Task: estimate the PBEsol result for Al8SiCN4S2 (No. 38) (-4.5% uniaxial strain along [100], other dimensions held).
Answer: density of states within about 0.4 eV of the Fermi level 0.140 states/eV per atom, energy relative to the unstrained cell 19.27 meV/atom and uniaxial stress, positive in tension -9.300 GPa

Q: What does HSE06+D3(BJ) give for SnNbMo2S8 (P-6m2)?
A: The density of states within about 0.4 eV of the Fermi level is 0.178 states/eV per atom.

Q: What does BEEF-vdW give for Sc8B2N2Se3S (No. 12) (on the lattice of Sc8C2N2Se3S)?
A: The density of states within about 0.4 eV of the Fermi level is 0.227 states/eV per atom.

Q: What does PBEsol give for Sc4SbTe3 (No. 65)?
A: The density of states within about 0.4 eV of the Fermi level is 0.648 states/eV per atom and the energy relative to the I4/mmm order is 0.210 meV/atom.

Task: estimate the AM05 result for Ni5AgIn9 (No. 157).
Answer: density of states within about 0.4 eV of the Fermi level 0.310 states/eV per atom

Task: estimate the SCAN+rVV10 result for NiPt3Si8 (No. 221) (+2.4% biaxial strain in the (110) plane).
Answer: density of states within about 0.4 eV of the Fermi level 0.286 states/eV per atom and mean in-plane stress, positive in tension 5.227 GPa

Q: What does r²SCAN give for Ti2MoWAg6Al6 (No. 69)?
A: The density of states within about 0.4 eV of the Fermi level is 0.646 states/eV per atom.

Q: What does PBEsol give for LiNaBi2Te4 (No. 65)?
A: The density of states within about 0.4 eV of the Fermi level is 0.470 states/eV per atom and the energy relative to the P2/m order is 82.56 meV/atom.

Q: What does LDA give for HfSnTe4 (No. 164) (at 8 GPa)?
A: The density of states within about 0.4 eV of the Fermi level is 0.416 states/eV per atom.

Q: What does LDA give for Cd2In3MnS8 (No. 166) (on the lattice of Mg2In3MnS8)?
A: The density of states within about 0.4 eV of the Fermi level is 0.294 states/eV per atom, the spin polarisation near the Fermi level is -70.55 % and the largest spin moment on one atom is 2.011 μB.

Q: What does r²SCAN+D3(BJ)-ATM give for Ti3Ru3IrPt2Sn3 (Imm2) (+2.25% uniaxial strain along [100]) (remark: doubtful: the average over energy may be far from the value at the Fermi level itself, and can even change the other way)?
A: The density of states within about 0.4 eV of the Fermi level is 0.330 states/eV per atom.

Q: What does HSE06 give for Sr3Ag2Zn2Sb4 (No. 164) (+4.5% shear strain between [1-100] and [0001])?
A: The density of states within about 0.4 eV of the Fermi level is 0.032 states/eV per atom.

Task: estimate the LAK result for SnGePb4 (No. 164) (at 1 GPa).
Answer: density of states within about 0.4 eV of the Fermi level 0.229 states/eV per atom

Task: estimate the r²SCAN result for MnPb4 (No. 69) (on the lattice of MnSn4).
Answer: density of states within about 0.4 eV of the Fermi level 0.503 states/eV per atom and largest spin moment on one atom 3.571 μB

Task: estimate the PBEsol result for CoAl2SO8 (No. 65) (+0.8% biaxial strain in the (001) plane).
Answer: density of states within about 0.4 eV of the Fermi level 0.251 states/eV per atom, spin polarisation near the Fermi level -59.09 %, largest spin moment on one atom 0.666 μB, energy relative to the unstrained cell 1.249 meV/atom and mean in-plane stress, positive in tension 3.182 GPa

Q: What does rev-vdW-DF2 give for Hf6P3Se4S2 (No. 12)?
A: The density of states within about 0.4 eV of the Fermi level is 0.284 states/eV per atom.